Simulation summary

[r2SCAN+rVV10] Ru₂CoNi₂Al₃ in R3m: net moment = 0.36 μB/atom
[r2SCAN] GdBiO4 in P21/c, (001) surface, 11.6 Å film: net moment = 1.17 μB/atom
[r2SCAN] Co₅Pd(112̄0) in P3̄m1, 7.6 Å film: net moment = 1.61 μB/atom
[PBEsol] RuRh₃Co₂ in P3m1: net moment = 0.50 μB/atom
[mTASK] ordered FeGe₀.₅Si₀.₅(110) in P4/mmm, 5.9 Å film: net moment = 1.09 μB/atom
[r2SCAN] Cr₂Rh₃Zn(101) in P4/mmm, 11.3 Å film: net moment = 1.04 μB/atom
[SOGGA] TiVO₄(010) in Imm2, 7.5 Å film: net moment = 0.14 μB/atom
[r2SCAN] Hf2Mn3Ge in P63/mmc, (10-10) surface, 4.3 Å film (remark: doubtful: the cell isn't fully relaxed): net moment = 1.52 μB/atom
[HSE06] La₃Fe₂B₂N₃ in I4/mmm: net moment = 0.36 μB/atom
[r2SCAN] Ti₆CuTe₂, thin (101̄0)-oriented layer, about 12 Å thick (on the ordered crystal's own axes), with Zr for the outermost Ti: net moment = 0.27 μB/atom
[PBEsol] LiFeSn₂O₆(001) in C2/c, 11.0 Å film (remark: not the ground state): net moment = 0.50 μB/atom
[BEEF-vdW] L21 NbCo₂Ga(110), 4.2 Å film: net moment = 0.00 μB/atom